DFT results

With HSE06 on r2SCAN geometries, we obtain for a Ga atom (neighbours O at 1.84, 1.84, 1.85 and 1.86 Å; nearest metal Ga at 3.09 Å; 4.5 Å from the defect) at an O vacancy holding one H (charge 0; as H on metal; the missing O was bonded to 3 Ga; nearest metals Ga at 1.8 Å, Ga at 2.0 Å, Ga at 2.2 Å, Ga at 3.2 Å and Ga at 3.3 Å) in amorphous-phase Ga2O3 (remark: not checked against measurements; a learned potential made the glass; this method's Ga and In couplings were 30 to 70% too small in two measured radicals; the isotropic part lacks core polarization; this form is never the stable one in HSE06) an a_iso for ⁶⁹Ga of 107 MHz, a ⁶⁹Ga principal HFCC (smallest in magnitude) of 104 MHz, a principal ⁶⁹Ga HFCC (middle in magnitude) of 104 MHz and a largest-magnitude principal value of the ⁶⁹Ga hyperfine tensor of 113 MHz.

Calculations on a Ga atom (neighbours O at 1.81, 1.85 and 1.94 Å; nearest metal Zn at 2.99 Å; 1.82 Å from the defect) with the most spin in its sphere at an O vacancy (charge +1; the missing O was bonded to 1 In, 1 Ga and 2 Zn; nearest metals Ga at 1.8 Å, Zn at 2.1 Å, Zn at 2.5 Å, In at 2.6 Å and Ga at 3.5 Å) in amorphous InGaZnO4 cooled from the melt at 3 K/ps with LAK on r2SCAN geometries (remark: not checked against measurements; a learned potential made the glass; it may ionize in a larger cell; the isotropic part lacks core polarization; this form is never the stable one in HSE06) yield an a_iso for ⁶⁹Ga of 1390 MHz, a ⁶⁹Ga principal HFCC (smallest in magnitude) of 1333 MHz, a principal ⁶⁹Ga HFCC (middle in magnitude) of 1335 MHz and a largest-magnitude principal value of the ⁶⁹Ga hyperfine tensor of 1501 MHz.